DFT results

Crystal; Symmetry; Theory; net spin moment [μB/atom]
KCuMnF7; Imma; r2SCAN+U; 0.00
Ni3S6V2; R-3; DFT (r2SCAN); 0.18
Cu5Li2S5; P3m1; DFT (r2SCAN); 0.04
Ni3PtZn4; I4/mmm; DFT (r2SCAN); 0.00
Cu4Sc3Sn3; P3m1; DFT (r2SCAN); 0.00
Hf4In3O20Ta3; P-1; r2SCANh; 0.00
ThCu2Sn2; P21/m; DFT (r2SCAN); 0.00
AsBaLiP6; P-1; DFT (r2SCAN); 0.00